PBEsol gives FeBiO4 (110) (space group I41md) (4.8 Å thick film) an ionization potential of 5.85 eV.